Computed values

compound & symmetry & system & method & remark & result \\
\hline
monoclinic Al2Ga2Sr2TeS7 & Cm & - & PET-OMAD-S (machine-learned potential) & - & V/N 24 Å³ per atom \\
tetragonal Zr-Ag-Zn compound Zr3AgZn2 & P4/mmm & +1.6% (001) biaxial strain & PET-MAD-S 1.6 (machine-learned potential) & - & lowest optical-branch frequency at the BZ center (negative for an imaginary mode) 81.74 cm⁻¹ \\
chalcopyrite CuBSe2 & I-42d & +1.5% (001) biaxial strain & PBEsol & without LO-TO splitting & highest optical phonon frequency at Γ 577 cm⁻¹ \\
orthorhombic thallium gallium aluminum arsenide (TlGaAl3As5) & Imm2 & - & PBEsol & - & computed electronic band gap 0.5 eV \\
cubic Zr3GeO8 & P-43m & - & PET-OMat-S+D3(BJ) (machine-learned potential) & - & B_0 223 GPa \\
hexagonal Lu-Ir-Al compound LuIr2Al3 & P6/mmm & - & r2SCAN & - & density of states within about 0.2 eV of the Fermi energy 0.510 states/eV per atom; orientationally averaged unscreened plasma frequency 5.301 eV; unscreened plasma energy in the basal plane 4.139 eV; ħω_p,c 7.075 eV; mean ρ_0 × λ over crystal directions 11.75 10⁻¹⁶ Ω m²; resistivity–mean free path product in the basal plane 14.83 10⁻¹⁶ Ω m² \\
tetragonal cesium potassium sodium sulfide (CsKNa2S2) & P4mm & - & HSE06 & - & computed lowest direct band-gap energy E_dir 3.389 eV \\
MgCd3HgTe5 & R3m & - & PET-OMat-S+D3(BJ) (machine-learned potential) & - & lowest optical-branch frequency at the BZ center (negative for an imaginary mode) 14.56 cm⁻¹; κ_l,avg (300 K) 1.323 W m⁻¹ K⁻¹; κ_lat ⊥ c at 300 K 1.533 W m⁻¹ K⁻¹; direction-averaged lattice contribution to the thermal conductivity at 300 K with every element isotopically pure 1.335 W m⁻¹ K⁻¹ \\